Computed values

| compound | case | method | remark | result |
|---|---|---|---|---|
| single magnesium atom substituted into the molybdenum lattice 0.7 Å beneath the (111) face | - | r2SCAN+rVV10 on rescaled rev-vdW-DF2 geometries | the same calculation in rev-vdW-DF2 missed its lab check on pure metals | formation energy of substitutional Mg on the Mo site (referenced to the elemental solids) 0.56 eV; solute segregation energy (zero at the corresponding site 5.2 Å deep, negative where this site is more stable) -0.85 eV |
| substitutional K on the Ta site in amorphous TaC | average over sites | PBEsol on r2SCAN geometries | not checked against measurements; a learned potential made the glass | substitutional defect formation energy (bulk K and bulk Ta reservoirs) 4.64 eV |
| substitutional Pd on the Ti site in amorphous TiB₂ | average over sites | PBEsol on r2SCAN geometries | not checked against measurements; a learned potential made the glass | substitutional defect formation energy (bulk Pd and bulk Ti reservoirs) 1.74 eV |
| Pt on Ru's site in amorphous Ru37Ta37N26 | mean over sites | RPBE on r2SCAN geometries | not checked against measurements; a learned potential made the glass; only 2 sites gave a value | substitutional defect formation energy (bulk Pt and bulk Ru reservoirs) -0.36 eV |
| substitutional V on the Ru site in amorphous Ru₄₆W₂₈N₂₆ | average over sites | RPBE on r2SCAN geometries | not checked against measurements; a learned potential made the glass; only 2 sites gave a value | substitutional defect formation energy (bulk V and bulk Ru reservoirs) -1.29 eV |
| substitutional Hf on the W site in amorphous Ta₄₀W₃₅Si₂₅ | average over sites | PBEsol on r2SCAN geometries | not checked against measurements; a learned potential made the glass; only 2 sites gave a value | substitutional defect formation energy (bulk Hf and bulk W reservoirs) -0.19 eV |
| Nb in place of one Ti atom in the top plane of the Si/Ti-terminated C54-TiSi2(131) surface | axes a < b < c | r2SCAN+rVV10 on rescaled rev-vdW-DF2 geometries | the same calculation in rev-vdW-DF2 missed its lab check on pure metals | formation energy of substitutional Nb on the Ti site (referenced to the elemental solids) 0.41 eV; solute segregation energy (zero at the corresponding site 4.6 Å deep, negative where this site is more stable) 0.45 eV |
| B on W's site in amorphous W50Si20N30 | mean over sites | r²SCAN | not checked against measurements; a learned potential made the glass; the glass settled further at some sites | substitutional defect formation energy (bulk B and bulk W reservoirs) 0.56 eV |
| TiN(100) with one N at 4.3 Å depth replaced by Ti | Ti does not stay on-site when relaxed | BEEF-vdW on rescaled rev-vdW-DF2 geometries | the same calculation in rev-vdW-DF2 missed its lab check on pure metals; run without spin, though it may be magnetic | substitution energy of Ti for N, Ti from solid Ti, N returned to gaseous NH₃ minus 3/2 H₂ 8.37 eV |
| Ru in place of one Si atom in the top plane of the Ni/Si-terminated NiSi(010) surface | axes b < a < c, Ru relaxes off the site | r2SCAN+rVV10 on rescaled rev-vdW-DF2 geometries | the same calculation in rev-vdW-DF2 missed its lab check on pure metals; a host atom moved far off its site | formation energy of substitutional Ru on the Si site (referenced to the elemental solids) 1.87 eV; solute segregation energy (zero at the corresponding site 5.0 Å deep, negative where this site is more stable) -0.99 eV |
| H-substituted Ti(0001) (one host atom replaced in the top layer) | H sitting off-center within the vacancy, E_f of the vacancy included | rev-vdW-DF2 | this method missed its lab check on pure metals; magnetic, but relaxed without spin; metastable, as the impurity lies lower away from the site | substitution energy E_sub, H on Ti site, μ_H = ½ μ(H₂, gas), μ_Ti = μ(bulk Ti) 0.03 eV; solute segregation energy (zero at the corresponding site 4.5 Å deep, negative where this site is more stable) -1.28 eV |
| Al-terminated NiAl(100) surface with one Al atom at 2.9 Å depth replaced by Nb | - | RPBE on rescaled rev-vdW-DF2 geometries | the same calculation in rev-vdW-DF2 missed its lab check on pure metals; the clean slab may be magnetic | formation energy of substitutional Nb on the Al site (referenced to the elemental solids) 1.37 eV |
| substitutional Ga on the Zr site in amorphous Ru₅₀Zr₅₀ | average over sites | RPBE on r2SCAN geometries | not checked against measurements; a learned potential made the glass; only 1 site gave a value | substitutional defect formation energy (bulk Ga and bulk Zr reservoirs) 0.65 eV |
| substitutional Nb on the Ta site in amorphous Ta₇₅Si₂₅ | average over sites | RPBE on r2SCAN geometries | not checked against measurements; a learned potential made the glass | substitutional defect formation energy (bulk Nb and bulk Ta reservoirs) -0.03 eV |
| TiSi(210) slab with one Zn atom substituted at the Ti site 5.1 Å below its Si/Ti-terminated surface | in the b < c < a setting | BEEF-vdW on rescaled rev-vdW-DF2 geometries | the same calculation in rev-vdW-DF2 missed its lab check on pure metals | formation energy of substitutional Zn on the Ti site (referenced to the elemental solids) 3.15 eV |
| substitutional V on the Ta site in amorphous Ni₅₀Ta₅₀ | average over sites | r²SCAN | not checked against measurements; a learned potential made the glass; only 2 sites gave a value | substitutional defect formation energy (bulk V and bulk Ta reservoirs) -0.12 eV |
| RhAl(110) slab with one H atom substituted at the Rh site 0.2 Å below its Al/Rh-terminated surface | H sitting off-center within the vacancy, E_f of the vacancy included | rev-vdW-DF2 | this method missed its lab check on pure metals | substitution energy E_sub, H on Rh site, μ_H = ½ μ(H₂, gas), μ_Rh = μ(bulk Rh) 1.21 eV; solute segregation energy (zero at the corresponding site 4.3 Å deep, negative where this site is more stable) -1.49 eV |
| substitutional P on the Cu site in amorphous Cu₅₀Zr₅₀ | average over sites | r²SCAN | not checked against measurements; a learned potential made the glass | substitutional defect formation energy (bulk P and bulk Cu reservoirs) -2.57 eV |
| substitutional Pd on the Ir site in amorphous Ir₄₅Ta₅₅ | average over sites | PBEsol on r2SCAN geometries | not checked against measurements; a learned potential made the glass; only 2 sites gave a value | substitutional defect formation energy (bulk Pd and bulk Ir reservoirs) 0.40 eV |
| Mg on Ti's site in amorphous TiB2 | mean over sites | PBEsol on r2SCAN geometries | not checked against measurements; a learned potential made the glass | substitutional defect formation energy (bulk Mg and bulk Ti reservoirs) 2.22 eV |
| single Ir_Si defect 4.4 Å beneath the Si-terminated t-MoSi₂(112) surface | - | r2SCAN+rVV10 on rescaled rev-vdW-DF2 geometries | the same calculation in rev-vdW-DF2 missed its lab check on pure metals | formation energy of substitutional Ir on the Si site (referenced to the elemental solids) 2.90 eV |
| Ge on Ru's site in amorphous Ru50Zr50 | mean over sites | RPBE on r2SCAN geometries | not checked against measurements; a learned potential made the glass | substitutional defect formation energy (bulk Ge and bulk Ru reservoirs) -0.69 eV |
| Rh replacing one Ni atom at a depth of 3.8 Å in Ni-terminated δ-Ni₂Si(100) | axes chosen so that b < a < c | rev-vdW-DF2 | this method missed its lab check on pure metals; the clean slab may be magnetic | formation energy of substitutional Rh on the Ni site, referenced to solid Rh and ferromagnetic solid Ni -0.17 eV |
| Sc_Si defect in the topmost plane of the Si-terminated (021) surface of ZrSi₂ | cell axes ordered c < a < b | RPBE on rescaled rev-vdW-DF2 geometries | the same calculation in rev-vdW-DF2 missed its lab check on pure metals | formation energy of substitutional Sc on the Si site (referenced to the elemental solids) 0.68 eV; solute segregation energy (zero at the corresponding site 5.6 Å deep, negative where this site is more stable) -0.60 eV |
| Sc_Al defect in the topmost plane of the Al-terminated (110) surface of Al₃Ti | - | rev-vdW-DF2 | this method missed its lab check on pure metals | formation energy of substitutional Sc on the Al site (referenced to the elemental solids) 0.41 eV; solute segregation energy (zero at the corresponding site 5.4 Å deep, negative where this site is more stable) -0.58 eV |
| I substituting for one Ni atom 3.4 Å beneath the (100) surface of ferromagnetic Ni | - | rev-vdW-DF2 | this method missed its lab check on pure metals | energy to replace nickel with iodine, using ferromagnetic solid nickel and gas-phase HI minus ½ H₂ as reservoirs 2.05 eV; solute segregation energy (zero at the corresponding site 5.2 Å deep, negative where this site is more stable) 0.01 eV |
| substitutional Pd on the Ti site in amorphous Ti₃₈B₂₅N₃₇ | average over sites | PBEsol on r2SCAN geometries | not checked against measurements; a learned potential made the glass | substitutional defect formation energy (bulk Pd and bulk Ti reservoirs) 2.95 eV |
| Zr in place of one Co atom 4.1 Å below the Al/Co-terminated CoAl(110) surface | - | BEEF-vdW on rescaled rev-vdW-DF2 geometries | the same calculation in rev-vdW-DF2 missed its lab check on pure metals | formation energy of substitutional Zr on the Co site, referenced to solid Zr and ferromagnetic solid Co 2.74 eV |
| substitutional K on the Ta site in amorphous Ta₃₉Al₁₄N₄₇ | average over sites | r²SCAN | not checked against measurements; a learned potential made the glass | substitutional defect formation energy (bulk K and bulk Ta reservoirs) 3.11 eV |
| substitutional Ti on the Ru site in amorphous Ru₅₀Ti₅₀ | average over sites | r²SCAN | not checked against measurements; a learned potential made the glass | substitutional defect formation energy (bulk Ti and bulk Ru reservoirs) 0.20 eV |
| substitutional Sb on the Ti site in amorphous Ru₅₀Ti₅₀ | average over sites | PBEsol on r2SCAN geometries | not checked against measurements; a learned potential made the glass; only 1 site gave a value | substitutional defect formation energy (bulk Sb and bulk Ti reservoirs) 0.50 eV |
| V on Ta's site in amorphous Ta2N | mean over sites | PBEsol on r2SCAN geometries | not checked against measurements; a learned potential made the glass | substitutional defect formation energy (bulk V and bulk Ta reservoirs) -0.14 eV |